- Ba<sub>4</sub>AuSb<sub>2</sub> in #166: r2SCAN+rVV10 Ba 5p orbital occupancy per atom 6.0, Ba 5p-band center vs. E<sub>F</sub> (occupied states) -14.69 eV, Au 5d orbital occupancy per atom 9.9, Au 5d-band center vs. E<sub>F</sub> (occupied states) -4.80 eV, Sb 5s orbital occupancy per atom 1.8, Sb 5s-band center vs. E<sub>F</sub> (occupied states) -9.08 eV
- C<sub>14</sub>H<sub>10</sub>Cl<sub>2</sub>Fe<sub>2</sub>O<sub>4</sub>Si in #15: hybrid DFT (HSE06) theoretical minimum direct energy gap 4.43 eV, theoretical energy gap including spin-orbit interaction 4.39 eV